DFT results

Y2Sb [Pnma, no. 62], (1 1 0) face, 7.6 Å film
functional: SevenNet-l3i5 (machine-learned potential)
surface energy σ: 0.7 J/m2

Hf2IrSi2 [Immm, no. 71], (1 0 0) face, 7.5 Å film
functional: HSE12+SOC
remark: doubtful: it includes the strain energy of another functional's geometry
surface energy σ: 2.8 J/m2

SrCuO2 [Cmcm], (100) surface, 5.4 Å film
functional: r²SCAN
surface energy σ: 1.2 J/m2

Ti2SnN [R3m], (11-20) surface, 7.7 Å film
functional: r²SCAN
surface energy σ: 1.5 J/m2

Y6Rh5Pd [Cmmm, no. 65], (0 1 0) face, 21.5 Å film
functional: r²SCAN
surface energy σ: 1.4 J/m2

Ca3Ag2Zn [P4/mmm, no. 123], (1 1 0) face, 10.2 Å film
functional: r2SCAN+SOC
surface energy σ: 0.7 J/m2

ordered Ga0.5Al0.5P [R-3m, no. 166], (11-20) face, 7.7 Å film
functional: DFT-LDA
remark: doubtful: it includes the strain energy of another functional's geometry
surface energy σ: 1.1 J/m2

Au3Sn2Sb2 [C2/m, no. 12], (1 1 0) face, 12.1 Å film
functional: BLYP
remark: doubtful: it includes the strain energy of another functional's geometry
surface energy σ: 0.1 J/m2

KCuH2 [C2/m, no. 12], (1 1 0) face, 12.5 Å film
functional: DFT-LDA
remark: doubtful: it includes the strain energy of another functional's geometry
surface energy σ: 0.7 J/m2

LaNi2In [R-3m, no. 166], (11-20) face, 11.1 Å film
functional: r²SCAN
surface energy σ: 1.2 J/m2

Mn2Ga2Sn [P-3m1, no. 164], (10-10) face, 11.3 Å film
functional: DFT-LDA
remark: doubtful: it includes the strain energy of another functional's geometry
surface energy σ: 1.8 J/m2

CaYZn4 [Immm, no. 71], (1 0 0) face, 4.4 Å film
functional: HSE
remark: doubtful: it includes the strain energy of another functional's geometry
surface energy σ: 1.0 J/m2

BaInTeO6 [P312], (11-20) surface, 8.2 Å film
functional: r²SCAN
surface energy σ: 1.0 J/m2

Au3Cu [Pm-3m], (311) surface, 4.8 Å film
functional: SevenNet-0 (machine-learned potential)
surface energy σ: 0.9 J/m2

ordered Mg0.5Hg0.5Se [Pna21, no. 33], (1 0 0) face, 7.4 Å film
functional: GGA-PBEsol
surface energy σ: 0.3 J/m2

In2BSb3 [I-4m2, no. 119], (1 0 0) face, 8.5 Å film
functional: r²SCAN
surface energy σ: 0.4 J/m2

nickel metavanadate (NiV2O6) [C2/c, no. 15], (0 0 1) face, 8.0 Å film
functional: PET-OMat-S (machine-learned potential)
surface energy σ: 0.8 J/m2

Y3Pd2 [P4/mbm, no. 127], (1 0 0) face, 3.8 Å film
functional: MEAM (force field)
surface energy σ: 2.0 J/m2

WPt4Cu3 [I4/mmm, no. 139], (1 0 0) face, 3.9 Å film
functional: PET-OMat-S (machine-learned potential)
surface energy σ: 1.8 J/m2

Sc4AsTe4 [C2/m], (010) surface, 8.0 Å film
functional: HSE
remark: doubtful: it includes the strain energy of another functional's geometry
surface energy σ: 0.8 J/m2

Zr3GeO [Cmcm], (110) surface, 10.1 Å film
functional: HSE
remark: doubtful: it includes the strain energy of another functional's geometry
surface energy σ: 1.9 J/m2

Cu4MnTe4 [I-42m], (001) surface, 5.9 Å film
functional: HSE
remark: doubtful: it includes the strain energy of another functional's geometry
surface energy σ: 0.4 J/m2

ScNiAl2 [Cmcm, no. 63], (0 0 1) face, 16.6 Å film
functional: GAM
remark: doubtful: it includes the strain energy of another functional's geometry
surface energy σ: 2.5 J/m2

Mo2CoNi [I4/mmm, no. 139], (1 0 0) face, 5.5 Å film
functional: r²SCAN
surface energy σ: 3.0 J/m2